Simulation summary

Crystal; Space group; Case; Functional; Remark; Computed band-gap energy [eV]
AlGa5P2As4; C2/m, no. 12; -; HSE06; -; 0.0
Lu4SeS3; Pm-3m, no. 221; -; HSE06; -; 0.0
Hf4Sb2AsP; P-3m1, no. 164; -; HSE06; -; 0.0
BaNiO2; Cmcm, no. 63; (100) surface plane, 11.3 Å film; r2SCAN; -; 0.4
VRu; -; thin (110)-oriented layer, about 13 Å thick; HSE06; -; 0.0
Gd2AgZn; P4/mmm, no. 123; (110) surface plane, 7.6 Å film; HISS; -; 0.0
InAlBSb3; Imm2, no. 44; -; HSE06; doubtful; 0.2
LiCdInSe3; P1, no. 1; -; PBEsol; -; 1.0
InAlSbAs; P3m1, no. 156; (11-20) surface plane, 4.3 Å film; HSE06; -; 2.3
Hf3AuCu2Zn3; P-62m, no. 189; (10-10) surface plane, 6.0 Å film; r2SCAN; -; 0.0
SrMg3SnN4; Cm, no. 8; (010) surface plane, 5.2 Å film; optPBE-vdW; -; 0.0
CoNiCuAl; F-43m, no. 216; (110) surface plane, 6.0 Å film; r2SCAN; -; 0.0
Ta3Mo; P4/nmm, no. 129; (101) surface plane, 9.4 Å film; HSE06; -; 0.0
CuZrF6; C2/m, no. 12; -; HSE06; doubtful; 4.4
CoCu2Al; -; (11-20) film, about 8 Å thick; r2SCAN; -; 0.0
IrBiO4; -; thin (001)-oriented layer, about 7 Å thick (on the ordered crystal's own axes); PBEsol; -; 0.0
Ba2Cu2S3O; Fmmm, no. 69; -; r2SCAN; -; 0.0
Al3Te4; C2/m, no. 12; -; rev-vdW-DF2; -; 0.0
CrTi2ZrN4; R3m, no. 160; (11-20) surface plane, 6.1 Å film; HSE06; -; 0.0
LaBiO2IBr; Imm2, no. 44; -; TASK; -; 3.1
Pb2Ti3O8; C2/m; (110) surface, 16.0 Å film; r2SCAN+rVV10; -; 2.3
CaMn2Bi2; P21/m, no. 11; -; r2SCAN+rVV10; not the ground state; 0.0
Ga2Al6As6BiSb; Cm, no. 8; -; HSE06; -; 0.4
ScSeCl; Pmmn, no. 59; isolated sheet, 1 layer; LDA; -; 1.4